Calculated properties

With r²SCAN+rVV10, we obtain for Co replacing Ir (site 2 of 4) in monoclinic barium iridate (#12) (1 in every 6 substituted) (remark: doubtful: it includes the strain energy of another functional's geometry) a substitution energy of -1.68 eV.
With r²SCAN+SOC, we obtain for the (100) Sc₄SbTe₃ surface (#139) (film thickness 5.8 Å) (remark: doubtful: it includes the strain energy of another functional's geometry) a surface energy of 0.33 J m⁻².
With hybrid DFT (HSE06), we obtain for FeMnLaSi₂ (#119) a total magnetic moment per atom of 1.31 Bohr magnetons per atom.
With hybrid DFT (HSE06), we obtain for CaAl2Si2 (P63/mmc) a mean density of states in a window of roughly ±0.4 eV centred on EF of 0.105 states/eV per atom.
With TASK, we obtain for a (010) slab of calcium zirconate (CaZrO₃) (#63) (film thickness 10.3 Å) a VBM depth below vacuum of 2.83 eV.
Calculations on the (0001) Zn₄Cu₂Mg surface (#166) (film thickness 18.5 Å) with hybrid DFT (HSE06) yield a theoretical energy gap of 0.00 eV.
With hybrid DFT (HSE06), we obtain for a neutral Cu monovacancy in Cu₂MgSbS₄ (#121) (supercell of 32 atoms) a mean density of states in a window of roughly ±0.4 eV centred on EF of 0.260 states/eV per atom.
Calculations on a (110) slab of silver(III) oxide (Ag₂O₃) (#43) (film thickness 4.0 Å) with DFT (PBEsol) yield a WF of 6.20 eV.
With BEEF-vdW, we obtain for FrCdP (P4/nmm) a volume of 33.6 Å³/atom.
With DFT (PBEsol), we obtain for a neutral Cu interstitial defect in Ga₂In₂S₃Se₃ (#146) (supercell of 40 atoms) a maximum host-atom displacement Δr_max of 0.862 angstrom.
Calculations on the (100) Ga₃ZnCa surface (#107) (film thickness 8.3 Å) with DFT (r2SCAN) yield a mean NN distance of 2.678 angstrom, a slab thickness between the outermost nuclei of 6.664 angstrom and a minimum nearest-neighbour distance of 2.510 angstrom.
With hybrid DFT (HSE06), we obtain for NbS (P-3m1) a mean density of states in a window of roughly ±0.4 eV centred on EF of 0.497 states/eV per atom.
With BEEF-vdW, we obtain for PbSnPd₄YMg (#12) a mean density of states in a window of roughly ±0.4 eV centred on EF of 0.429 states/eV per atom.
With DFT (PBEsol), we obtain for RhMoTi₃ (#63) a mean density of states in a window of roughly ±0.2 eV centred on EF of 0.951 states/eV per atom, a Hill-averaged shear modulus GH of 75.16 GPa, a Hill Young's modulus EH of 197.2 GPa, a Voigt-Reuss-Hill Poisson ratio ν_VRH of 0.312, a speed of sound (longitudinal, polycrystalline) of 6.026 km s⁻¹ and a polycrystalline transverse sound velocity of 3.149 km s⁻¹.
With SevenNet-0+D3(BJ) (machine-learned potential), we obtain for K2SrZn2Se3S (Cm) a B0 of 25 GPa.
With DFT (PBEsol), we obtain for the (11-20) surface of CsIF6 (R-3) (12.2 Å film) a conduction band minimum below the vacuum level of 3.57 eV.